Computed values

[DFT-PBEsol] Li₂PdO₂ (No. 71): calculated lowest direct bandgap = 1.762 eV
[DFT-PBE] PdTeSe (P21/c), +1.6% uniaxial strain along [001]: density of states within about 0.4 eV of the Fermi energy = 0.576 states/eV per atom, elastic strain energy = 0.475 meV/atom, uniaxial stress σ (positive in tension) = 0.384 GPa
[DFT-PBE] MnCoNi6 (P4/mmm), -1.5% uniaxial strain along [001], other dimensions held: density of states within about 0.2 eV of the Fermi energy = 1.142 states/eV per atom, spin polarization near the Fermi level = -64.12 %, max. atomic spin moment m_s = 3.253 μB, elastic strain energy = 2.006 meV/atom, uniaxial stress σ (positive in tension) = -4.141 GPa
[optB88-vdW] PbGeCTe (R3m) (remark: doubtful): density of states within about 0.2 eV of the Fermi energy = 0.139 states/eV per atom